When an orthorhombic (Pca2_1) Hf0.5Zr0.5O2(001) ferroelectric capacitor with W(110) electrodes at zero bias (8 cation planes, ordered alloy, coherently strained bcc W, abrupt single-domain, P (vs cubic fluorite) from bottom to top, O_i between cation planes 6 and 7 from the bottom, 1 per 79 Å², neutral cell) is calculated with r2SCAN+rVV10 (remark: not checked against measurements; the added atom left the layer that it was put in), the added-O to nearest-Zr distance (relaxed) is 1.99 Å, the distance from the added O to the nearest O (after relaxation) is 2.35 Å and the added-O to nearest-Hf distance (relaxed) is 2.04 Å. We ran r2SCAN-D4/SMD//B3LYP-D4 on Si–N bond cleavage in Si(CH3)3-NHSiH3 (SiCN cluster model) by two HF molecules in aqueous solution (3 extra explicit H2O, [preassociated etchant] = 1 M, associative mechanism) (remark: this method missed its lab check; ωB97M-V's Si-N barriers are far below those from measured etch rates) and found that its overall free-energy barrier ΔG‡ (25 °C, largest climb from the reactants or any earlier minimum) is 37.0 kJ/mol and its log10 of the per-bond transition state theory rate in s⁻¹ at 25 °C with 1 M preformed etchant complex is 6.3. We ran HSE06 on the C-Ca pair (C_Al–Ca_Al) in alpha-aluminium oxide (charge +1, spin 1/2, about C1 symmetry, nucleus: Al with 6 O at 1.80 to 2.00 Å, 1.8 Å from the atom with the most spin) (remark: a lower, rearranged state exists) and found that its e²qQ/h of ²⁷Al is -5.92 MHz, its electric field gradient asymmetry parameter is 0.49, its atomic spin population (Voronoi partitioning) is -0.003 electrons, its local s-channel spin population (PAW-sphere projection) is -0.002 electrons and its PAW-sphere p spin population of the atom is -0.004 electrons. When the Al-N pair (Al_Ge–N_Ge) in germanium (at the measured lattice, charge -1, spin 1/2, about Cs symmetry, nucleus: Ge with 4 Ge at 2.44 to 2.45 Å, 2.45 Å from the atom with the most spin, mean of 2 alike) is calculated with HSE06 (remark: this charge is never the stable one; the isotropic part lacks core polarization), the smallest-magnitude principal value of the ⁷³Ge hyperfine tensor is -3.21 MHz, the intermediate-magnitude principal value of the ⁷³Ge hyperfine tensor is -4.14 MHz and the largest-magnitude principal value of the ⁷³Ge hyperfine tensor is -9.67 MHz. When the reaction O-BCl2* + H2O2 → O-BCl(OOH)* + HCl (co-reactant's ligand exchange; following O-H* + BCl3 → O-BCl2* + HCl; the grafted B is bonded to one O of the surface) on (101)-oriented alpha-cristobalite SiO2 with a silanol number of 4.9 OH/nm2 (all single silanols) (1.63 nm² supercell) is calculated with transition-state theory on HSE06-D3(BJ)//r2SCAN+rVV10 (remark: r2SCAN+rVV10 missed its lab check on barriers; the products lie above the transition state), the log10 of the rate constant (s⁻¹) for reaction from the adsorbed state at 400 °C is 10.2. We ran r²SCAN on Ga on Ru's site in amorphous Ru80P20 (mean over sites) (remark: a learned potential made the glass) and found that its atoms-in-molecules (AIM) charge on Ga is 0.50 e, its Bader atomic volume of Ga is 11.6 Å3, its magnetic moment on Ga is 0 Bohr magnetons and its nearest-neighbour distance from Ga is 2.52 Å. When gaseous ZrCp(NMe2) (name: (cyclopentadienyl)(dimethylamido)zirconium) is calculated with CCSD(T)//ωB97X-D3(BJ) (remark: not checked against measurements; a ground state's spin is unsure), the adiabatic electron affinity (AEA) is 0.33 eV and the E(neutral) − E(anion) at the anion's equilibrium geometry is 0.34 eV. When the recoil ejection of F from the surface of initially bare Al(100), then modified (added F: 12.6 per nm²) (kick along the outward normal to the F atom, which has 2 F-Al bonds to the surface and is outermost, 1.27 nm² cell at 0 K) is calculated with RPBE on r2SCAN geometries (remark: the same calculation in r2SCAN missed its lab check on differences between elements' cohesive energies), the vertical dissociation energy for removing a neutral fluorine atom at fixed geometry is 7.35 eV. We ran LAK on r2SCAN geometries on an O atom (bonded to 1 Ga and 3 Zn; 3.41 Å from the defect) at an O vacancy holding one H (charge +1; as H on metal; the missing O was bonded to 1 Ga and 3 Zn; nearest metals Ga at 1.8 Å, Zn at 2.3 Å, Zn at 2.4 Å, Zn at 2.5 Å and Zn at 3.6 Å) in amorphous oxide of Ga and Zn in the atomic ratio 1:2 (remark: such values missed their lab check; a learned potential made the glass; the sign means little, as η is near 1) and found that its ¹⁷O NMR quadrupolar coupling parameter C_Q is 2.95 MHz. When B2H6 adsorbate on the (110) face of fluorinated rutile TiO2, 5.2 terminal F/nm² and 5.2 bridging F/nm² (associative (non-dissociative) adsorption at 0.87 nm⁻²) is calculated with r2SCAN+rVV10 (remark: the surface is metastable, as it has a lower form; at best metastable, as a reacted form is lower in r2SCAN+rVV10), the adsorbate net charge from Bader analysis is 0.02 e and the adsorption-induced vacuum level shift is -0.03 eV. We ran r2SCAN on HSE06 geometries on Ga on Al's site next to Mg on Al's site in wurtzite AlN in P63mc (charge 0, spin 1/2, about Cs symmetry, nucleus: Al with 4 N at 1.87 to 1.90 Å, 1.9 Å from the atom with the most spin, mean of 2 alike) and found that its e²qQ/h of ²⁷Al is 4.85 MHz and its atomic spin population (Voronoi partitioning) is -0.004 electrons. We ran r2SCAN molecular dynamics on the recoil ejection of O from the surface of bare β-Si3N4(10-10) after 2 N → 3 O substitution at 0.8 nm⁻² (individual trajectory of oxygen recoiling perpendicularly outward from the very top of the slab, initial kinetic energy 9.445 eV, 2 O–Si bonds to the surface, 0 K, 1.32 nm² cell) and found that its surface-normal KE of O (t = 5.27 fs) is 7.07 eV, its surface-normal KE of O (t = 11.93 fs) is 3.60 eV, its surface-normal KE of O (t = 21.81 fs) is 1.51 eV, its surface-normal KE of O (t = 33.72 fs) is 0.81 eV, its surface-normal KE of O (t = 53.19 fs) is 0.46 eV and its surface-normal KE of O (t = 75.65 fs) is 0.32 eV. We ran r2SCAN with semicore states on a Ga atom (bonded to 4 O at 1.83 to 1.98 Å) in amorphous oxide of Ga and Zn in the atomic ratio 2:1 (defect-free, melt-quenched sample 7) (remark: such values missed their lab check; a learned potential made the glass) and found that its gallium-71 quadrupolar coupling C_Q is 27.6 MHz. When a Zn atom (bonded to 4 O; 2.32 Å from the defect) at an O vacancy holding two H (charge +2; as one H on metal and a hydroxyl; the missing O was bonded to 4 Zn; nearest metals Zn at 1.7 Å, Zn at 2.0 Å, Zn at 2.2 Å, Zn at 2.6 Å and In at 3.1 Å) in amorphous oxide of In and Zn in the atomic ratio 1:5 is calculated with LAK on r2SCAN geometries (remark: such values missed their lab check; a learned potential made the glass; includes a lasting rearrangement of the glass), the ⁶⁷Zn C_Q is -14.6 MHz. We ran PBEsol ΔSCF on r2SCAN+rVV10 geometries on a W atom (in Cl4W; bonded to 4 Cl, and to 2 O of the surface) of reacted WCl5 (split into Cl4W (on Mo and O) and Cl (on Mo)) on O(2×1)/Mo(110) with threefold-hollow adsorption at θ_O = 0.5 (surface coverage 0.89 nm⁻²) (remark: its lab check passed, but had no case like this; its calibration, in a metal, may not carry over; other products may be lower; about the mean of a spin-split line; less sure for a transition metal in a compound) and found that its W 4f7/2 binding energy (referenced to the Fermi level, calibrated to one measured line) is 32.79 eV. When an M-phase (P21/c) HfO2 (111) film with 6 layers of metal ions and vacuum on both sides (clean film with 2 La on the Hf sublattice and 1 O vacancy per cell (A = 49 Å²), La in the cation layer nearest the vacuum) is calculated with PBEsol on r2SCAN+rVV10 geometries (remark: the same calculation in r2SCAN+rVV10 missed its lab check), the segregation energy relative to the film center (negative if favorable) is -1.584 eV per La. When vanadium at the C position in silicon carbodiimide nitride in Aea2 is calculated with r²SCAN, the number of unpaired spins in charge state +2 is 1, the number of unpaired spins in charge state +1 is 0.0, the number of unpaired spins in charge state 0 is 1, the number of unpaired spins in charge state -2 is 1, the number of unpaired spins in charge state -3 is 0.0 and the local magnetic moment on the V atom in charge state +2, within its PAW sphere is -0.21 Bohr magnetons. We ran LAK on r2SCAN geometries on an In atom (bonded to 6 O at 2.07 to 2.35 Å) in amorphous phase of InGaZnO4 (3 K/ps quench) (defect-free, melt-quenched sample 6) (remark: such values missed their lab check, which had only other elements; a learned potential made the glass) and found that its C_Q(¹¹⁵In) is -239 MHz. We ran HSE06 ΔSCF on r2SCAN+rVV10 geometries on a Ga atom (bonded to 3 C, and to O of the surface) of intact adsorbed GaEt3 on clean (001) face of HfO2 in the monoclinic phase (surface coverage 0.95 nm⁻²) (remark: not checked against measurements; the surface is metastable, as it has a lower form) and found that its Ga 2p3/2 CLS relative to gas-phase GaEt3 reference (Ga bonded to 3 C) is -0.87 eV. We ran DD-PBE0 on HSE06 geometries on the La-vacancy pair (La_Hf–V_O) in hafnon (hafnium(IV) silicate) (charge 0, spin 1/2, about Cs symmetry, nucleus: Si with 3 O at 1.61 to 1.62 Å, with the most spin) (remark: this charge is never the stable one) and found that its atomic spin population (Voronoi partitioning) is 0.554 electrons. When SiH3N(CH3)2 adsorbed on the Br-precovered Si-terminated C54-TiSi2(111) surface (8.8 Br/nm²) (surface cell area 1.36 nm²) is calculated with optB88-vdW//rev-vdW-DF2 (remark: the same calculation in rev-vdW-DF2 missed its lab check on clean surfaces; the surface itself rearranges; an adsorbed state may be short-lived; it may split as it lands; the layer has a lower arrangement that the search missed; may include a further rebuilding of the surface; the layer is metastable; it binds differently on the clean surface), the shift in adsorption energy vs. the clean surface (positive if weaker) is 0.34 eV. We ran harmonic transition-state theory on RPBE//rev-vdW-DF2 on CH3CH2OH* dissociation to CH2CH2OH* and H* on the Rh(111) surface with 1.9 preadsorbed EtCp ligands per nm² (surface cell area 1.57 nm²) and found that its base-10 logarithm of the per-site reverse rate constant in s⁻¹ at 300 °C and unit coverages is 9.1. We ran DD-r2SCAN on the F-N pair (F_O–N_O) in cubic scandium(III) oxide (most favourable atomic arrangement for each defect charge) (remark: not checked against measurements) and found that its algebraically smallest eigenvalue of Pij, the elastic dipole tensor, in the 0 charge state (positive if the crystal expands) is 2.8 eV, its intermediate principal elastic dipole component, charge 0 (sign convention: positive = expansive) is 3.7 eV and its largest eigenvalue of the defect force-dipole tensor at charge 0 (positive when the defect expands the lattice) is 5.5 eV. We ran all-electron r2SCAN ΔSCF on r2SCAN+rVV10 geometries on a Zr atom (bonded to 4 Br) of gaseous zirconium tetrabromide (ZrBr4) (free gas-phase molecule) (remark: its lab check passed, but lacked some of these elements; less sure for a transition metal in a compound) and found that its Zr 3d5/2 chemical shift referenced to the zirconium atom bonded to 4 Cl in the free ZrCl4 molecule is -0.54 eV. We ran transition-state theory on r2SCAN+rVV10 with PBEsol's prefactor on a single Fe adatom on Ti(0001) (remark: this method missed its lab check on barriers; functionals disagree on its spin; only a scale, as the barrier is under 3 kT) and found that its single-path hopping rate in the most favourable direction at 100 °C is 1.4e+11 s⁻¹, its single-path hopping rate in the most favourable direction at 250 °C is 3.2e+11 s⁻¹ and its single-path hopping rate in the most favourable direction at 400 °C is 5.1e+11 s⁻¹. We ran RPBE//rev-vdW-DF2 on SiH3N(CH3)2* → N(CH3)2* + SiH3* on TaSi2(10-12) with Si termination and a CH3O precoverage of 7.9 per nm² (surface cell area 1.53 nm²) (remark: the layer has a lower arrangement that the search missed; the surface itself rearranges; counts from the reactant's rearranged layer; the top may be too high, as its layer is in a higher form than the reactant's; the search may have missed a lower arrangement of the layer; may include a further rebuilding of the surface; only an estimate, as no saddle converged) and found that its transition-state energy relative to the gas-phase reactant is 3.10 eV. When the V_Si–Cl complex in cobalt monosilicide in P213 (Cl adjacent to 7 Co and 3 Si, including the cost of creating the vacancy, HCl as Cl source with H2 as by-product, elemental reservoir for the removed Si) is calculated with PBEsol on rescaled r2SCAN geometries (remark: not checked against measurements), the dissolution energy neglecting zero-point vibrations is 5.28 eV and the ZPE-corrected solution energy (ZPE from r2SCAN) is 5.28 eV. When the reaction NH3* → NH2* + H* on Ru(0001) precovered with 1.3 cod per nm² (1.59 nm² cell, cod: 1,5-cyclooctadiene) is calculated with r2SCAN+rVV10//rev-vdW-DF2 (remark: the same calculation in rev-vdW-DF2 missed its lab check on clean surfaces' barriers; any barrier to entering the layer is left out), the transition-state energy relative to the gas-phase reactant is 0.22 eV. When Co diffusion by exchange with a vacancy in nickel disilicide in Fm-3m (starting from Co_Si + V_Si, lowest-energy pair with Co moved to the Ni site) is calculated with PBEsol on r2SCAN geometries (remark: not checked against measurements; an upper bound; activation energies built on it missed their lab check), the 3D migration barrier is 2.25 eV and the highest transition-state energy among the impurity hops, referenced to the ground-state impurity–vacancy complex is 1.56 eV. When a Ti atom (bonded to 1 H at 1.79 Å, 3 N at 2.06 to 2.12 Å and 1 O at 2.54 Å; bonded to the added H; in the electrode's outer plane that the polarization points away from) at interstitial H (1.8 Å into the orthorhombic Hf0.5Zr0.5O2 from the electrode's outer plane that the polarization points away from) in a stack of TiN(111)/orthorhombic Hf0.5Zr0.5O2/TiN(111) stack is calculated with PBEsol ΔSCF on r2SCAN geometries (remark: atoms' shifts narrowly missed their lab check; one small model of the interface; the stack's own moments are left out), the Ti 2p3/2 BE (vs. EF, calibrated to one measured line) is 455.16 eV, the Ti 2p core-level shift relative to the mean binding energy inside the defect-free electrode is -0.40 eV, the initial-state part of ΔEB(Ti 2p) w.r.t. the mean EB of interior electrode sites with the defect absent is -0.44 eV and the final-state shift ΔE_final(Ti 2p) from the defect-free electrode-interior average is 0.04 eV. When Sc/Cl co-substituted polar orthorhombic Hf0.5Zr0.5O2, Sc at 6.25% of the cation sublattice and Cl at 3.12% of the anion sublattice (unstressed, one Hf15Zr15Sc2O62Cl2 special quasi-random structure, single-domain, long axis labelled 1, positive 3 along the polarization relative to the fluorite parent phase) is calculated with HSE06 (remark: not checked against measurements), the piezoelectric coefficient d33 is -3.1 pm/V, the piezoelectric coefficient d31 is -5.3 pm/V, the piezoelectric coefficient d32 is -2.1 pm/V, the piezoelectric coefficient d15 is -5.6 pm/V, the piezoelectric coefficient d24 is 5.9 pm/V and the effective piezoelectric coefficient d33,f of a clamped film along c is -4.89 pm/V. When C on Si's site near the interface of SiO2 on 4H-SiC(11-20) (2.0 Å into the amorphous SiO2 from interface 2, at a site bonded to 1 C + 3 O) is calculated with r²SCAN (remark: one site in one model; includes a wider rearrangement of the stack; not converged with the cell's size; its depth differs with its charge; the same calculation in HSE06 missed its lab check), the effective correlation energy U for defect charge q = 0 is 1.89 eV and the effective correlation energy U for defect charge q = -1 is -0.04 eV.